DFT results

orthorhombic GaZnAgTe3 in C222_1, bands: hse06, direction: fastest, kelvin: 300, field: 20, length: 50, height: 0.75 | ensemble Monte Carlo (on r2SCAN's valleys corrected by HSE06, with an input set by hand) (remark: with an input chosen by hand) | transient electron drift velocity averaged over the initial 50 nm at 20 kV/cm: 1.66 10⁷ cm/s | longitudinal electron mobility (∥ E, Monte Carlo): 2100 cm²/Vs
SrLuCuSe3 in Cmcm | ensemble Monte Carlo (on r2SCAN's valleys corrected by HSE06) | transient electron drift velocity averaged over the initial 50 nm at 20 kV/cm: 0.17 10⁷ cm/s | electron drift velocity at 20 kV/cm: 0.179 10⁷ cm/s
CuMg2AlTe4 in I-42m, bands: hse06, direction: fastest, kelvin: 300, field: 20, length: 50, height: 0.33 | ensemble Monte Carlo (on r2SCAN's valleys corrected by HSE06, with an input set by hand) (remark: with an input chosen by hand) | transient electron drift velocity averaged over the initial 50 nm at 20 kV/cm: 0.92 10⁷ cm/s | longitudinal electron mobility (∥ E, Monte Carlo): 810 cm²/Vs
triclinic ZnCu2SiSe3S in P1, bands: hse06, direction: fastest, kelvin: 300, field: 20, length: 50 | ensemble Monte Carlo (on r2SCAN's valleys corrected by HSE06) | transient electron drift velocity averaged over the initial 50 nm at 20 kV/cm: 1.09 10⁷ cm/s | longitudinal electron mobility (∥ E, Monte Carlo): 1100 cm²/Vs